Simulation summary

Formula, Symmetry, System, Functional, Result
zinc-blende manganese monotelluride(110) surface, -, -, r²SCAN+rVV10, surface energy 0.5 J/m2
barium metatantalate, P-31m, -, HSE, net moment 0.0 μB/atom
ZrNi15Sn4(113) surface, P4/mmm, spin polarisation off, r²SCAN, surface energy 1.8 J/m2
tribarium silicate, I4/mcm, -, r²SCAN, calculated band gap 4.0 eV
BiCrTeO6, P-31c, (11-24) surface, r²SCAN, surface energy 1.1 J/m2
ordered Mg0.5Hg0.5SiAs2, I-4, -, r²SCAN, net moment 0.0 μB/atom
tantalum oxide phosphate, Pnma, spin polarisation off, r²SCAN+U+rVV10, density 4.77 g/cm³
CaRh5P3(001) surface, Cmcm, -, r²SCAN, surface energy 1.4 J/m2